{"compound": "ordered Sr0.5Ca0.5Si2", "space_group": "I-4m2, no. 119", "system": "sodium dopant on a calcium site, substitution level 1/5", "method": "HSE06", "substitution energy [eV]": 1.75}
{"compound": "Zr3Sn intermetallic", "space_group": "Pm-3m, no. 221", "system": "indium dopant on a tin site, substitution level 1/8", "method": "r2SCAN", "substitution energy [eV]": 0.41}
{"compound": "Zr2CuS4", "space_group": "I41/amd", "system": "Zn substituting for Cu, 1 in 4", "method": "HSE06", "remark": "doubtful: it includes the strain energy of another functional's geometry", "substitution energy [eV]": -0.07}
{"compound": "CdZnO2", "space_group": "P2", "system": "In substituting for Cd (site 2 of 2), 1 in 6", "method": "WC", "remark": "doubtful: it includes the strain energy of another functional's geometry", "substitution energy [eV]": -0.87}
{"compound": "K2NiF4-type Ca2SiO4", "space_group": "I4/mmm", "system": "Ir substituting for Ca, 1 in 10", "method": "r2SCAN", "substitution energy [eV]": 9.10}
{"compound": "B6PAs3Sb2", "space_group": "P3m1, no. 156", "system": "silicon dopant on an arsenic site (site 1 of 3), substitution level 1/12", "method": "PET-OMat-S (machine-learned potential)", "substitution energy [eV]": 0.28}
{"compound": "SrAg3Ga2 intermetallic", "space_group": "P6/mmm, no. 191", "system": "tin dopant on a gallium site, substitution level 1/12", "method": "MACE-MPA-0 (machine-learned potential)", "substitution energy [eV]": 0.22}
{"compound": "calcium manganese tin oxide (CaMn2SnO6)", "space_group": "R3, no. 146", "system": "magnesium dopant on a manganese site (site 2 of 2), substitution level 1/8", "method": "BEEF-vdW", "remark": "doubtful: it includes the strain energy of another functional's geometry", "substitution energy [eV]": -2.44}